DFT results

Calculations on the reaction PH2* → PH* + H* on Ru/Si-terminated CsCl-type RuSi(110) with optB88-vdW//rev-vdW-DF2 (remark: the same calculation in rev-vdW-DF2 missed its lab check) yield an activation barrier from the adsorbed reactant of 0.79 eV.
Calculations on a Ti dopant on a Hf site (TiHf) in hafnium zirconium oxide (HfZrO4) in Cmmm with r²SCAN with HSE06 band edges (remark: this method missed its lab check on levels) yield a zero phonon line (hole capture at charge -1) of 3.82 eV, a relaxation energy (hole capture at charge -1) of 0.95 eV, a mean phonon energy (hole capture at charge -1) of 75 meV, a lower bound on the Huang Rhys factor (hole capture at charge -1) of 12.6, a classical barrier to nonradiative capture (hole capture at charge -1) of 2.18 eV and an emission width at 300 K (hole capture at charge -1) of 0.66 eV.
With ωB97M-V without VV10//ωB97X-D3(BJ), we obtain for gaseous SiFClBr (name: bromochlorofluorosilyl radical) (remark: not checked against measurements) a mean static electronic polarizability of 9.38 Å³.
Calculations on strontium copper antimonide (SrCu2Sb2) in P4/nmm (r2SCAN structure) with PBEsol yield a ballistic conductance per area (across the (001) plane) of 0.190 ×10¹⁵ S/m², a ballistic conductance per area (across the (100) plane) of 0.477 ×10¹⁵ S/m², a ballistic conductance per area (across the (110) plane) of 0.419 ×10¹⁵ S/m², a ballistic conductance per area (across the (101) plane) of 0.450 ×10¹⁵ S/m² and a ballistic conductance per area (across the (111) plane) of 0.410 ×10¹⁵ S/m².
With transition-state theory on RPBE, we obtain for a single Cu atom adsorbed at an A-type, square-microfaceted step of Ni(111) (remark: the same calculation in r2SCAN+rVV10 missed its lab check on barriers; only a scale, as the barrier is under 3 kT) a rate per path of hopping on the terrace (25 °C) of 1.5e+11 s⁻¹, a rate per path of hopping on the terrace (100 °C) of 2.4e+11 s⁻¹, a rate per path of hopping on the terrace (250 °C) of 4.2e+11 s⁻¹ and a rate per path of hopping on the terrace (400 °C) of 5.7e+11 s⁻¹.
With HSE06, we obtain for V_O with added N near the a-Al2O3/a-SiO2 interface (0.6 Å into the amorphous Al2O3 from interface 1) (remark: one site in one model) a net spin moment (charge state +2) of 1 μB, a length of the N atom's shortest bond, to O (charge state +2) of 1.318 Å, an intrinsic atomic orbital (IAO) charge of the N atom (charge state +2) of -0.35 e and a largest Hirshfeld spin of one atom, on N (charge state +2) of 0.53 μB.
With PBEsol ΔSCF on r²SCAN+rVV10 geometries, we obtain for an F atom (in F4HW; bonded to W; accepting an H bond from O; one of 4 alike) of the adsorbed product of the step O-WF5* + Si2H6 → O-WHF4* + SiH2(SiH3)F (earlier: WF6 binds at O-H and loses F as HF) on (101) face of alpha-cristobalite SiO2 carrying 4.9 hydroxyls per square nanometre as single silanols (coverage 0.61 per nm²) (remark: its lab check passed, but had no case like this; the product may have lower forms; less sure, as electrons probably drifted into a level that the hole pulls down) a core-level F 1s binding energy (from the vacuum level of the adsorbate-free surface, calibrated to one measured line) of 690.95 eV.
With r²SCAN + T-matrix and Boltzmann transport, we obtain for a Ti dopant on a Si site (TiSi) in beta-Si3N4 (neutral, 1e20 defects/cm³) (remark: this method missed its lab check; this method makes the pure crystal's conductivity far too high) a mean phonon-defect scattering rate (2 THz) of 0.64 ns⁻¹, a mean phonon-defect scattering rate (3 THz) of 8.4 ns⁻¹, a mean phonon-defect scattering rate (4 THz) of 19 ns⁻¹, a mean phonon-defect scattering rate (6 THz) of 150 ns⁻¹, a mean phonon-defect scattering rate (8 THz) of 120 ns⁻¹ and a mean phonon-defect scattering rate (12 THz) of 94 ns⁻¹.